Simulation summary

the molybdenum ruthenium silicide MoRuSi in Pnma was studied in DFT-r2SCAN, where its per-atom electron population of the occupied Mo(4d) states equals 5.2, its occupied Mo 4d band center relative to the Fermi level equals -2.71 eV, its per-atom electron population of the occupied Ru(4d) states equals 7.4, its occupied Ru 4d band center relative to the Fermi level equals -2.99 eV, its per-atom electron population of the occupied Si(3p) states equals 2.7 and its occupied Si 3p band center relative to the Fermi level equals -4.24 eV.
Within DFT-r2SCAN, the Zn-Ga-Al compound Zn2GaAl3 in P6_3/mmc is found to have a per-atom electron population of the occupied Al(3p) states of 2.4 and an occupied Al 3p band center relative to the Fermi level of -4.64 eV.
Within r2SCAN+rVV10, C22H32CoN2O10 in P1 is found to have a per-atom electron population of the occupied C(2p) states of 2.7, a DOS-weighted average of E − E_VBM over occupied C 2p states of -5.55 eV, a per-atom electron population of the occupied O(2p) states of 4.8 and a DOS-weighted average of E − E_VBM over occupied O 2p states of -4.83 eV.
Within DFT-r2SCAN, the nickel cobalt sulfide Ni3Co3S8 in R-3m is found to have a per-atom electron population of the occupied Ni(3d) states of 8.7, an occupied Ni 3d band center relative to the Fermi level of -2.32 eV, a per-atom electron population of the occupied Co(3d) states of 7.7, an occupied Co 3d band center relative to the Fermi level of -2.08 eV, a per-atom electron population of the occupied S(3p) states of 4.5 and an occupied S 3p band center relative to the Fermi level of -4.44 eV.
Ba3CuGa4 in Pmmn was studied in DFT-r2SCAN, where its per-atom electron population of the occupied Ba(5p) states equals 5.9, its occupied Ba 5p band center relative to the Fermi level equals -13.94 eV, its per-atom electron population of the occupied Cu(3d) states equals 9.8, its occupied Cu 3d band center relative to the Fermi level equals -2.92 eV, its per-atom electron population of the occupied Ga(4s) states equals 1.4 and its occupied Ga 4s band center relative to the Fermi level equals -5.47 eV.
Within r2SCAN+U+rVV10, Cs2VBr5 in I4mm is found to have a per-atom electron population of the occupied Cs(5p) states of 6.0, a DOS-weighted average of E − E_VBM over occupied Cs 5p states of -7.19 eV, a per-atom electron population of the occupied V(3d) states of 3.5, a DOS-weighted average of E − E_VBM over occupied V 3d states of -1.78 eV, a per-atom electron population of the occupied Br(4p) states of 5.5 and a DOS-weighted average of E − E_VBM over occupied Br 4p states of -1.95 eV.
Within r2SCAN+U, NbVMoO6 in C2/c is found to have a per-atom electron population of the occupied O(2p) states of 4.9 and a DOS-weighted average of E − E_VBM over occupied O 2p states of -4.40 eV.
the gadolinium nickel arsenide GdNi4As2 in P4_2/mnm was studied in DFT-r2SCAN, where its per-atom electron population of the occupied Gd(5d) states equals 2.5, its per-atom electron population of the occupied Gd(4f) states equals 7.1, its occupied Gd 4f band center relative to the Fermi level equals -5.09 eV, its per-atom electron population of the occupied Ni(3d) states equals 8.9, its occupied Ni 3d band center relative to the Fermi level equals -1.92 eV and its per-atom electron population of the occupied As(4s) states equals 1.5.
Within DFT-r2SCAN, the chromium plutonium sulfide Cr2Pu5S12 in C2/m is found to have a per-atom electron population of the occupied Cr(3d) states of 4.7, a DOS-weighted average of E − E_VBM over occupied Cr 3d states of -2.52 eV, a per-atom electron population of the occupied Pu(6d) states of 2.1, a per-atom electron population of the occupied Pu(5f) states of 5.1, a DOS-weighted average of E − E_VBM over occupied Pu 5f states of -1.44 eV and a per-atom electron population of the occupied S(3p) states of 4.5.
the vanadium tungsten silicide VWSi4 in C2/m was studied in DFT-r2SCAN, where its per-atom electron population of the occupied V(3d) states equals 4.2, its occupied V 3d band center relative to the Fermi level equals -1.83 eV, its per-atom electron population of the occupied W(5d) states equals 5.4, its occupied W 5d band center relative to the Fermi level equals -3.02 eV, its per-atom electron population of the occupied Si(3p) states equals 2.7 and its occupied Si 3p band center relative to the Fermi level equals -4.55 eV.
LiPF6 (lithium hexafluorophosphate) in R-3 was studied in DFT-r2SCAN, where its per-atom electron population of the occupied P(3p) states equals 0.8, its DOS-weighted average of E − E_VBM over occupied P 3p states equals -5.39 eV, its per-atom electron population of the occupied F(2p) states equals 5.6 and its DOS-weighted average of E − E_VBM over occupied F 2p states equals -2.14 eV.
inverse Heusler Fe2RhSi was studied in DFT-r2SCAN, where its per-atom electron population of the occupied Fe(3d) states equals 6.8, its occupied Fe 3d band center relative to the Fermi level equals -2.66 eV, its per-atom electron population of the occupied Rh(4d) states equals 8.4, its occupied Rh 4d band center relative to the Fermi level equals -3.69 eV, its per-atom electron population of the occupied Si(3p) states equals 3.1 and its occupied Si 3p band center relative to the Fermi level equals -4.82 eV.
Within DFT-r2SCAN, the calcium cobalt nickel arsenide Ca2CoNi2As3 in Immm is found to have a per-atom electron population of the occupied Co(3d) states of 8.0, an occupied Co 3d band center relative to the Fermi level of -1.85 eV, a per-atom electron population of the occupied Ni(3d) states of 9.0, an occupied Ni 3d band center relative to the Fermi level of -1.79 eV, a per-atom electron population of the occupied As(4s) states of 1.7 and an occupied As 4s band center relative to the Fermi level of -11.75 eV.
Within DFT-r2SCAN, the yttrium iron antimonide YFe4Sb2 in P4_2/mnm is found to have a per-atom electron population of the occupied Sb(5p) states of 3.9 and an occupied Sb 5p band center relative to the Fermi level of -4.00 eV.
Within DFT-r2SCAN, the Sc-Ag-Ga compound Sc6Ag5Ga in Cmmm is found to have a per-atom electron population of the occupied Sc(3d) states of 1.8, an occupied Sc 3d band center relative to the Fermi level of -1.80 eV, a per-atom electron population of the occupied Ag(4d) states of 9.7, an occupied Ag 4d band center relative to the Fermi level of -5.36 eV, a per-atom electron population of the occupied Ga(4s) states of 1.3 and an occupied Ga 4s band center relative to the Fermi level of -6.46 eV.
Within DFT-r2SCAN, CsPb2GaF8 in P-1 is found to have a per-atom electron population of the occupied Cs(5p) states of 5.9, a DOS-weighted average of E − E_VBM over occupied Cs 5p states of -5.17 eV, a per-atom electron population of the occupied Pb(6s) states of 1.9, a DOS-weighted average of E − E_VBM over occupied Pb 6s states of -4.31 eV, a per-atom electron population of the occupied Pb(6p) states of 0.7 and a DOS-weighted average of E − E_VBM over occupied Pb 6p states of -2.86 eV.